Q: What does r²SCAN+rVV10 give for the reaction MoCl5 → MoCl4* + Cl* at a full inhibitor layer of pinacolborane (bound by HBpin → BC6H12O2* + ½ H2; 2.7 per nm²), less one molecule per cell, on bare W(110) surface (1.48 nm² of surface per supercell) (remark: not checked against measurements; other bonds change too)?
A: The ΔE_r for forming the adsorbed products from the non-interacting reactants is -7.69 eV.

Task: estimate the transition-state theory on optB88-vdW//r²SCAN+rVV10 result for trimethylgallium adsorbed on a full inhibitor layer of (dimethylamino)trimethylsilane (bound by SiMe3(NMe2) + H* → SiC3H9* + C2H7N; 2.8 per nm²), less one molecule per cell, on a-SiO2 with a surface OH coverage of 4.1 per nm² (in-plane cell area 1.45 nm², pressure of the gas 10 Pa) (remark: not checked against measurements; one patch of a glass that a learned potential made; the slab has a lower form; with estimated vibrations).
Answer: lg θ_eq for molecular adsorption at 250 °C, with no reactions considered -8.4

Task: estimate the transition-state theory on optB88-vdW//r²SCAN+rVV10 result for the reaction MoCl5 → MoCl4* + Cl* at a full inhibitor layer of pyridine (bound by pyridine → C5H4N* + ½ H2; 4.2 per nm²), less one molecule per cell, on bare Pt(111) surface (in-plane cell area 1.67 nm², pressure of the gas 10 Pa) (remark: not checked against measurements; an unconfirmed saddle; its electronic state is in doubt; the inhibitors move aside, over an unknown barrier; the product can fall back, so it assumes a further step that takes 1 s; with estimated vibrations).
Answer: log10 of the net rate per site in s⁻¹ at 250 °C, ignoring competing reactions 1.0, log10 of the net rate per site in s⁻¹ at 400 °C, ignoring competing reactions -0.6 and log10 of the net rate per site in s⁻¹ at 550 °C, ignoring competing reactions -2.9

Q: What does transition-state theory on optB88-vdW//r²SCAN+rVV10 give for tetraisopropoxohafnium adsorbed on a full inhibitor layer of acetic acid (bound by AcOH → C2H3O2* + ½ H2; 6.7 per nm²), less one molecule per cell, on bare Cu(111) surface (in-plane cell area 1.48 nm², pressure of the gas 10 Pa) (remark: not checked against measurements; with estimated vibrations)?
A: The lg θ_eq for molecular adsorption at 250 °C, with no reactions considered is -6.0.